## Sr₂Au₃Zn₄Al [C222], Hg on the Au site (5-fold site), 1 in 9
DFT-PBEsol results
ΔE_sub: 0.57 eV